Simulation summary

## trigonal La2GeBr2 [No. 164]
PET-OMAD-S+D3(BJ) (machine-learned potential) results
remark: doubtful: it relaxed to a cell whose proportions differ from the given one's by over 8%
atomic volume: 30 Å3/atom

## monoclinic Mn-Fe-Co compound Mn3Fe4Co [No. 10], at a pressure of 10 GPa
PBEsol results
maximum first-shell bond length around cobalt: 2.398 angstrom
ΔV/V0: -3.928 %

## Cu6Hf2TaAs6 [P-31m]
PET-MAD-S 1.6 (machine-learned potential) results
G_Hill: 46.85 GPa
Young's modulus (Voigt–Reuss–Hill average): 124.4 GPa
c11: 200.3 GPa
c12: 89.78 GPa
c13: 73.75 GPa
c33: 205.5 GPa

## trigonal ordered SnS1.2Te0.8 [No. 156], under biaxial strain of -1.6% in the (0001) plane
r²SCAN+D3(BJ) results
length of lattice vector a: 3.769 angstrom
lattice constant c: 31.84 angstrom
ρ: 5.496 g/cm^3
mean nearest-neighbour (NN) spacing: 2.681 angstrom
shortest Te nearest-neighbour distance: 2.881 angstrom
maximum first-shell bond length around tellurium: 2.891 angstrom

## In8As7Sb [P-4m2], +2.4% biaxial strain in the (001) plane
HSE12 results
calculated band gap: 0.3 eV

## cubic nickel selenide Ni3Se4 [No. 227]
PBEsol results
density of states within about 0.4 eV of the Fermi energy: 0.629 states/eV per atom

## triclinic Tl3ZnAsSe4 [No. 1]
TASK results
average electron effective mass: 0.11 m_0

## orthorhombic ordered W0.75Mo0.25N [No. 42]
PBEsol results
density of states within about 0.4 eV of the Fermi energy: 0.513 states/eV per atom

## rhombohedral Ni2AsI [No. 160]
rev-vdW-DF2 results
density of states within about 0.2 eV of the Fermi energy: 1.110 states/eV per atom
Fermi-surface average of vF: 2.612 10⁵ m/s

## monoclinic Co-Pt-Ni compound CoPt2Ni8 [No. 12], under biaxial strain of -0.5% in the (010) plane
HSE06 results
net magnetic moment μ: 0.9 Bohr magnetons per atom

## Cu2SnTe3 [Cm], Cm order
WC results
density of states within about 0.4 eV of the Fermi energy: 0.410 states/eV per atom

## LiPS [P21/m]
rev-vdW-DF2 results
B0: 36 GPa

## monoclinic ordered Ta0.2Nb0.8Ru [No. 10], uniaxial strain ε = +1.6% along [001]
r²SCAN results
remark: doubtful
E(ε) − E(0): 2.648 meV atom⁻¹

## tetragonal SnKCs2OF5 [No. 107]
PBEsol results
formation energy per atom: -2.6 eV atom⁻¹

## trigonal MoTiS2Se2 [No. 156]
GFN1-xTB (tight binding) results
remark: doubtful: it relaxed to a cell whose proportions differ from the given one's by over 8%
calculated band gap: 0.1 eV

## rhombohedral ZnSnGe2O6 [No. 146], R3 chemical order, 42% hetero-pairs
HSE06 results
calculated band gap: 3.9 eV